[r²SCAN] LiZrRhSn [F-43m] (remark: without LO-TO splitting): top optical phonon = 387 cm⁻¹
[PBEsol] CdPbSeTe [P4̄m2] (remark: without LO-TO splitting): top optical phonon = 159 cm⁻¹